Task: estimate the r²SCAN, against HSE06's band edges result for interstitial H in HgPbP14 in Pnma.
Answer: deepest defect energy level (above the VBM or below the CBM, whichever is closer) 0.61 eV, donor CTL below the CB minimum 0.61 eV and acceptor level above the VBM 1.43 eV